Computed values

According to r²SCAN, As substituting for Si at the coincidence interface of C54 TiSi2(001) with bcc Ta(110) (substituting on the most compressed Si site, one solute atom per 1.18 nm², matched at 6:15 surface cells, rotated by 10.7°, Ta strained by 1.6% and 0.2%, with a the shortest axis and c the longest) (remark: not checked against measurements; an idealized interface, with no sites tried inside the Ta) has a segregation energy relative to a substitutional site in bulk TiSi2 (negative = favorable segregation) of 0.32 eV. According to r2SCAN on r2SCAN+rVV10 geometries, a free-standing (100)-oriented anatase TiO2 film (I41/amd, 8 cation layers thick) (2×1 cell, with 4 × (O replaced by NH) on each face per 72 Å² cell) (remark: not checked against measurements; these methods wrongly put other TiO2 phases below rutile) has an energy relative to the bulk rutile (P42/mnm) phase and free NH3 and H2O at 0 K of 417.6 meV per cation and an energy of the bulk counterpart above bulk rutile (P42/mnm) of -42.5 meV per cation. At the transition-state theory on rev-vdW-DF2//r2SCAN+rVV10 (no better than guessing on published processes) level, the initial uptake of (1-ethyl-1,4-cyclohexadiene)(ethylbenzene)ruthenium after the inhibitor 3-hexyne (100 Pa; a layer with a one-molecule gap in each cell wherever it stays) on bare Ru(0001) as against amorphous SiO2 with 4.1 × 10¹⁴ OH/cm² (precursor at 10 Pa) (remark: this method missed its lab check on sticking probabilities; first steps on ideal surfaces, not a film's selectivity; one patch of a glass that a learned potential made; the limits are for a further step that takes 1 s or no time; the reference surface relaxed to a lower form; the slab has a lower form; this approach missed its lab check on selectivity; uptake on Ru(0001) is rough; uptake on SiO2 is rough) shows a lower limit of log10 of the uptake-rate ratio Ru(0001)/SiO2 at 150 °C of -53.9, a lower limit of log10 of the uptake-rate ratio Ru(0001)/SiO2 at 250 °C of -43.3, a lower limit of log10 of the uptake-rate ratio Ru(0001)/SiO2 at 350 °C of -36.1, an upper end of the range of log10(rate on Ru(0001) / rate on SiO2) for uptake at 150 °C of -47.8, an upper end of the range of log10(rate on Ru(0001) / rate on SiO2) for uptake at 250 °C of -35.5 and an upper end of the range of log10(rate on Ru(0001) / rate on SiO2) for uptake at 350 °C of -28.9. According to PBEsol on HSE06 geometries, F_O–V_Ga in beta-Ga2O3 (charge +1, spin 3/2, on the Ga site with 4 O at a mean 1.84 Å and the O site with 3 Ga at a mean 1.91 Å, about Cs symmetry, nucleus: Ga with 6 O at 1.91 to 2.06 Å, 3.42 Å from the atom with the most spin, mean of 2 alike) (remark: the ground state is unsure) has a net spin within the atom's Voronoi cell of -0.005 electrons. According to B3LYP-D4/C-PCM, the aqueous cleavage of the Ge-Si bond of Ge(SiH3)(OH)2-SiH3 (a cluster model of SiGe) by H2F3⁻ (3 further explicit waters, etchant at 1 mol/L, direct path with no adduct) (remark: this method missed its lab check; ωB97M-V's barriers for Ge and SiGe are far above those from measured etch rates) has a Gibbs free energy increase at 25 °C between the two points that define the ωB97M-V barrier of 153.5 kJ/mol. According to r²SCAN, an O atom (neighbours Zn at 2.05 Å (which has 4 O), Zn at 2.07 Å (4 O), In at 2.15 Å (4 O), In at 2.17 Å (5 O); 2.92 Å from the defect) at an O vacancy (charge +1; the missing O was bonded to 3 In and 1 Ga; nearest metals In at 2.4 Å, In at 2.4 Å, In at 2.6 Å, Ga at 2.9 Å and Zn at 3.1 Å) in amorphous In-Ga-Zn-O (In:Ga:Zn = 1:2:1) (remark: not checked against measurements; a learned potential made the glass; it may ionize in a larger cell; this form is never the stable one in HSE06) has a Fermi contact coupling A_iso of ¹⁷O of -97.0 MHz, a ¹⁷O HFC tensor principal value of least magnitude of -83.0 MHz, an intermediate-magnitude principal value of the ¹⁷O hyperfine tensor of -84.0 MHz and a largest-magnitude principal value of the ¹⁷O hyperfine tensor of -123 MHz. According to rev-vdW-DF2//r2SCAN+rVV10, the reaction Sn (second layer) + Si (top layer) → Sn (top layer) + Si (second layer) (direct exchange between the top two layers; the two bonded atoms swap places directly, with no adatom or vacancy to help) on Cl-terminated Si(001)-(2×1) under −3.0% in-plane strain (2.22 nm² cell) (remark: not checked against measurements) has a forward activation energy of 2.14 eV, a reverse activation energy of 2.25 eV and an overall activation energy, largest rise from any state to a later one of 2.14 eV. At the r2SCAN on r2SCAN+rVV10 geometries level, N-doped 2H-WS2 (P63/mmc) with 2.08% of S sites substituted (7.7×10²⁰ cm⁻³) (bulk layered crystal, periodic array of neutral dopants, at the undoped r2SCAN+rVV10 lattice, no spin-orbit coupling) (remark: the same calculation in HSE06 missed its lab check) shows a hole optical mass from rigid-band filling of the pure host to the same carrier concentration of 0.791 mₑ and a rigid-band unscreened plasma energy of the pristine host at equal hole density of 1.16 eV. At the HSE06 ΔSCF on r2SCAN+rVV10 geometries level, a C atom (in C4F6; bonded to F and 2 C, and to Si of the surface) of reacted hexafluorobutadiene (inserted into a surface Si-O bond) on dried amorphous SiO2, with strained, exposed Si and 1.4 free OH per nm² (coverage 0.69 per nm²) (remark: not checked against measurements; one small patch, and a learned potential made the glass; the surface is metastable, as it has a lower form; other products may be lower) shows a core-level C 1s binding-energy shift (relative to C bonded to 2 C and F in gaseous C4F6) of -0.80 eV. According to transition-state theory on HSE06-D3(BJ)//r2SCAN+rVV10, the reaction SiH3CH3(g) → SiH3* + CH3* (dissociative adsorption) at the two atoms of one dimer (bare Ge and bare Ge) on otherwise hydrogen-covered silicon (001)-(2×1) surface (2.36 nm² cell) (remark: r2SCAN+rVV10 missed its lab check on barriers) has a log10 r (r in s⁻¹ per free site), from the gas phase at 1 Torr and 400 °C of -5.4, a log10 r (r in s⁻¹ per free site), from the gas phase at 1 Torr and 600 °C of -3.7, a log10 r (r in s⁻¹ per free site), from the gas phase at 1 Torr and 800 °C of -2.6, a log10 r (r in s⁻¹ per free site), from the gas phase at 1 Torr and 1000 °C of -1.7, a log10(k/s⁻¹) from the adsorbed state at 400 °C of 1.1 and a log10(k/s⁻¹) from the adsorbed state at 600 °C of 3.7. At the LDA on r2SCAN+rVV10 geometries level, a shorted capacitor of polar (Pca21) ZrO2 (111) between Al(111) electrodes (6 cation planes thick, fcc Al strained to fit the film, abrupt single-domain model, polarization counted from cubic fluorite) (remark: the same calculation in r2SCAN+rVV10 missed its lab check; includes any change in the interface's bonding) shows an n-type SBH difference between polarization states (away from minus toward the electrode) of -0.12 eV. At the r2SCAN ΔSCF on r2SCAN+rVV10 geometries level, a C atom (in C14H17Ru; bonded to 3 C and Ru; one of 2 alike) of the adsorbed product of the step Ru(EtCp)2 → C14H17Ru* + H* (Ru(EtCp)2 dissociates at a C-H bond of an ethyl's CH3) on Ru(0001), with a quarter layer of O in hcp hollows (2×2) (coverage 0.99 per nm²) (remark: not checked against measurements; the product may have lower forms) shows an initial-state part of the C 1s shift (relative to C bonded to 3 C and Ru in gaseous Ru(EtCp)2, after adding the adsorbate-free surface's work function) of 1.41 eV. At the r²SCAN level, Sb-for-Si substitution at the Σ11 (113)[1-10] symmetric tilt grain boundary in cubic fluorite-type NiSi2 (one solute atom per 0.72 nm²) (remark: not checked against measurements) shows a Rice-Wang ΔW_sep per solute, most favorable free-surface site on either side of the fracture (< 0 embrittling) of -1.18 eV, an areal change in separation energy caused by the solute, for the most favorable site on either fracture surface of -0.26 J m⁻² and an E_seg^FS (substitutional in bulk NiSi2 → lowest-energy site on either fracture surface, negative = bound) of -2.88 eV. At the ωB97X-D3(BJ) level, the transition state of the gas-phase reaction CH3CH2SH + cyclo[OSiH2OSiH2] → CH3CH2SSiH2OSiH2OH (singlet path; second reactant: a molecular model of a siloxane ring of two Si; surface modeled: silica) shows a d(H–S) of the breaking bond of 1.75 Å, a breaking-bond H-S MBO of 0.45, a d(Si–O) of the breaking bond of 1.82 Å, a breaking-bond Si-O MBO of 0.73, a length of the developing hydrogen–oxygen bond of 1.12 Å and a H–O Mayer bond order (forming bond) of 0.52. According to HISS, interstitial Fe in β-Si3N4 (P63/m) (net spin 2 μB at charge 0 and 3 μB at charge -1, in a metastable form at charge -1) (remark: such values missed their lab check) has a relaxation energy in charge state 0, from the equilibrium geometry of charge state -1 of 1.80 eV, a HR factor, q = 0, starting at the q = -1 geometry of 34, an effective phonon energy ħΩ in charge state 0, along the 0/-1 configuration coordinate of 49 meV, a relaxation energy in charge state -1, from the equilibrium geometry of charge state 0 of 1.35 eV, a HR factor, q = -1, starting at the q = 0 geometry of 26 and an effective phonon energy ħΩ in charge state -1, along the 0/-1 configuration coordinate of 46 meV. At the PBEsol level, the Sn_As defect in InAs (charge -1) shows a tin–indium distance for the 4 closest indium neighbors of 2.71 Å. At the r2SCAN+rVV10 level, Mg at the coincidence interface of Cu(111) with two sheets of graphene (one solute atom per 0.66 nm², matched at 12:13 surface cells, rotated by 16.1°, graphene strained by -1.5% and -1.5%) (remark: the same calculation in r2SCAN missed its lab check; an idealized interface, with no sites tried inside the graphene) shows a free-surface minus interface segregation energy per solute atom (Rice-Wang, negative = embrittling), with the solute on the Cu fracture surface of -0.15 eV and a change in work of separation per unit area (solute on the Cu fracture surface) of -0.04 J m⁻². According to ωB97M-V//ωB97X-D3(BJ), gaseous TiF2 (name: titanium difluoride) has an IE_v of 8.05 eV. At the PBEsol (partly with r2SCAN force constants) + T-matrix and Boltzmann transport level, Y on Sn's site in rutile SnO2 (P42/mnm) (charge -1, no free-carrier scattering, 1e20 defects/cm³, averaged over directions) (remark: the same calculation in r2SCAN missed its lab check on dopants that give free carriers; the defect's scattering is probably a little low) shows a κ_L (300 K, defect IFC perturbation only) of 32.2 W m⁻¹ K⁻¹. According to HSE06-D3(BJ)//r2SCAN+rVV10, the reaction Sn(acac)2* + F* + Sn(acac)2(g) → Sn(acac)3* + SnF(acac)(g) at a top Sn atom (originally bonded to 6 F) on SnF4(001) (1.65 nm² cell) (remark: not checked against measurements; a state may be metastable; crowded by its periodic images) has a ligand uptake energy (negative = exothermic) of 0.30 eV. At the rev-vdW-DF2//r2SCAN+rVV10 level, tricarbonyl(2,3-dimethylbutadiene)ruthenium adsorbed on a full inhibitor layer of butanal (bound by butanal → C4H7O* + ½ H2; 5.6 per nm²), less one molecule per cell, on TiN(100) (clean surface) (1.78 nm² cell) (remark: not checked against measurements; its electronic state is in doubt) shows an E_ads of the molecule (negative = bound) of -0.46 eV. At the r²SCAN level, Cr on In's site in bixbyite In2O3 (Ia-3) (in its lowest form at each charge) (remark: the supercell may bias an open shell's anisotropy; not checked against measurements) shows a biaxial strain coefficient of the formation energy, (001) plane, tensile strain positive, charge state q = 0 of 89 meV/%, a strain derivative of the defect formation energy for uniaxial stress along [110] (tensile strain positive), charge state 0, minimum over defect orientations of 27 meV/% and a strain derivative of the defect formation energy for uniaxial stress along [110] (tensile strain positive), charge state 0, maximum over defect orientations of 34 meV/%. According to TASK, an O vacancy near the interface of SiO2 on Si(110) (3.5 Å into the amorphous SiO2 from interface 1, at a site bonded to 2 Si) (remark: one site in one model; shallow levels aren't counted) has a Fermi-level-independent charge state within the band gap of Si of 0.00 e. According to optB88-vdW//rev-vdW-DF2, the reaction Mo(C6H6)2* + O* → Mo(cyclo[CCHCHCHCHCH])(C6H6)* + OH* on Mo(110) (remark: the same calculation in rev-vdW-DF2 missed its lab check) has an activation energy relative to the separately adsorbed reactants of 1.40 eV. According to ωB97M-V//ωB97X-D3(BJ), the gas-phase dissociation Ta(SH)5 → Ta(SH)4 + SH (remark: not checked against measurements) has a 0 K bond dissociation energy of 2.43 eV. At the r2SCAN+rVV10 level, monoclinic (P21/c) ZrO2 with Al on 12.5% of the cation sites and compensating vacancies on 3.12% of the O sites (stress-free, one quasi-random Zr28Al4O62 cell) (remark: not checked against measurements; the polar phase is strongly distorted) shows a total energy difference with respect to the polar Pca2_1 polymorph of -13.3 meV per formula unit. At the r2SCAN+rVV10 level, polar orthorhombic (Pca21) HfO2 ((011) film at -1% biaxial strain) (remark: not checked against measurements) shows an a of 5.179 Å, a b-axis lattice parameter of 5.020 Å and a lattice constant c of 5.037 Å. According to r²SCAN, an In atom (neighbours O at 2.05, 2.07, 2.13, 2.13 and 2.17 Å; nearest metal Ga at 2.94 Å; 2.67 Å from the defect) at interstitial H (charge +1; as a hydroxyl; nearest metals In at 2.6 Å, In at 2.7 Å, Zn at 2.8 Å, Zn at 3.0 Å and In at 3.1 Å) in low-density a-InGaZnO4 (ρ = 5.53 g/cm³) (remark: such values missed their lab check, which had only other elements; a learned potential made the glass) has a C_Q (e²qQ/h) of ¹¹⁵In of 221 MHz and an electric-field-gradient (EFG) asymmetry η of 0.29. At the r2SCAN+rVV10 level, the reaction B-O + NH3 → B-NH2 + H-O of one molecule with one B-O bond in borophosphosilicate glass with three B and two P to 14 Si (modelled as Si28B6P4O75) (at one 1.36 Å bond picked as typical, with the attacked B bonded to 3 O, and the leaving O to 1 B and 1 Si at an angle of 127° to the bond, at the transition state) (remark: the glass is a bond-switching model) shows a q_Bader(attacked B) of 2.41 e, a Bader charge q(O) of the leaving atom of -1.52 e, a QTAIM charge of the molecule's N atom of -1.52 e and a transferred-H Bader charge of 0.62 e. According to scalar-relativistic ωB97M-V, an isolated pair of neutral Cs and Tl atoms (lowest electronic state found, head-on collision, by centre-of-mass energy) (remark: not checked against measurements) has a distance of closest approach at 300 eV of 1.056 Å, a distance of closest approach at 1000 eV of 0.791 Å and a distance of closest approach at 3000 eV of 0.579 Å. At the ωB97M-V/C-PCM//B3LYP-D4 level, hydrolytic Ge–Ge scission of GeH(GeH3)(SiH3)-GeH3, a cluster model for SiGe, in water (3 further explicit waters, in pure water, an alternative to the lowest path found, direct path with no adduct) (remark: this method missed its lab check; rough, as a constrained structure stands in for a saddle; ωB97M-V's barriers for Ge and SiGe are far above those from measured etch rates) shows a maximum Gibbs energy rise from the reactants or any minimum to a later transition state at 25 °C of 191.4 kJ/mol. At the optB88-vdW//rev-vdW-DF2 level, an adlayer of NH2 on Ni/Si-terminated NiSi(111) (1.16 nm² cell) (remark: not checked against measurements) shows an average formation energy per adsorbate at a coverage of 0.9 nm⁻², relative to gas-phase NH3 and H2 of -1.08 eV, an average formation energy per adsorbate at a coverage of 3.5 nm⁻², relative to gas-phase NH3 and H2 of -1.04 eV, an average formation energy per adsorbate at a coverage of 5.2 nm⁻², relative to gas-phase NH3 and H2 of -0.98 eV, an average formation energy per adsorbate at a coverage of 6.9 nm⁻², relative to gas-phase NH3 and H2 of -0.79 eV, an average formation energy per adsorbate at a coverage of 8.6 nm⁻², relative to gas-phase NH3 and H2 of -0.67 eV and an average formation energy per adsorbate at a coverage of 10.4 nm⁻², relative to gas-phase NH3 and H2 of -0.60 eV.